Computed values

Co2Si3Ge in Pn-3m by PBEsol => mean atomic volume 12.9 Å^3/atom
Sn2S3Se in Cm by r²SCAN+D3(BJ) => mean atomic volume 23.8 Å^3/atom
ZnCd2Mg3S6 in P3m1 by r2SCAN => mh* (harmonic average over directions) 0.648 m₀, G_Hill 20.47 GPa, modulus of elasticity (Hill average) 55.34 GPa, elastic stiffness constant C11 90.08 GPa, elastic stiffness constant C12 50.37 GPa
SnC2N2Se2 in P-1 by r²SCAN+rVV10 => mh* (harmonic average over directions) 0.642 m₀
SnSrN2O8 in C2/m by r2SCAN => formation energy per atom -0.93 eV/atom
PbSr3H2 in Cmcm by HSE06 => length of lattice vector a 9.589 Å, b-axis lattice constant 12.38 Å, c-axis length 5.575 Å, ρ_calc 4.738 g/cm^3, average nearest-neighbor distance ⟨dNN⟩ 2.610 Å
Hf6RhPb2 in P-62m, +2% uniaxial strain along [0001], other dimensions held by PBEsol (remark: doubtful) => strain-induced change in total energy 3.935 meV atom⁻¹
Hf4N3 in C2/m, -3% biaxial strain in the (001) plane by PBEsol => mean atomic volume 12.5 Å^3/atom
double perovskite RuLa2LiO6, +1.2% biaxial strain in the (001) plane by PBEsol (remark: doubtful: the gap is so narrow that the bands may be inverted) => electron effective mass m* 1.38 m₀
Ti8Co7Ir in I4/mmm, at 12 GPa by r2SCAN => mean atomic volume 12.8 Å^3/atom
Ag3ZrS4 in P-43m by PET-OMat-S (machine-learned potential) (remark: without LO-TO splitting) => ω_max(Γ) 368 cm-1
FeCrSr4O6 in C2/m, +1.6% uniaxial strain along [001], other dimensions held by PBEsol (remark: doubtful) => strain-induced change in total energy 2.144 meV atom⁻¹, uniaxial normal stress (compression negative) 3.079 GPa
Sn2Sr2SeS3 in I4/mmm by rSCAN (remark: doubtful: it includes the strain energy of another functional's geometry) => formation energy per atom -1.42 eV/atom
Pd2SnTe3Se3 in P3m1 by PBEsol (remark: doubtful: it relaxed to a cell whose proportions differ from the given one's by over 8%) => calculated bandgap energy 0.00 eV
ZrFr2H6 in P-3m1 by PBEsol => Debye temperature (elastic) 160.9 K
V2Pt3 in I4/mmm by PET-OMAD-S (machine-learned potential) => mean atomic volume 14.0 Å^3/atom
Al3PtTa2 in R-3m by HSE06 (remark: without LO-TO splitting) => ω_max(Γ) 548 cm-1
GeSi7 in Cm, -1.6% biaxial strain in the (010) plane by Tersoff (force field) => strain-induced change in total energy 6.582 meV atom⁻¹, ⟨σ∥⟩ (tension positive) -3.297 GPa
Mn3Fe2Co2 in Fmmm, at 3 GPa by PBEsol+DMFT => calculated bandgap energy 0.00 eV
Ag3Sn2 in C2/m by r²SCAN+SOC => density of states within about 0.2 eV of the Fermi energy 0.318 states/eV per atom
rock salt ZnO, -1.5% uniaxial strain along [111], other dimensions held by PBEsol+D3(BJ) (remark: doubtful) => mh* (harmonic average over directions) 0.742 m₀ [observed: unstrained ZnO (P63mc): hole mass = 0.59 m_e (overall value)]
Hg4ZnMg2Te7 in R3m by PBEsol => formation energy per atom -0.36 eV/atom
Ni9Co2Fe in P4/mmm by PBEsol => length of lattice vector a 3.468 Å, c-axis length 10.41 Å, ρ_calc 9.305 g/cm^3, average nearest-neighbor distance ⟨dNN⟩ 2.448 Å, shortest Co–X distance (X in the first shell) 2.443 Å, d_max from Co to its first coordination shell 2.456 Å
MgCo2RhSc4 in R-3m by PBEsol => formation energy per atom -0.39 eV/atom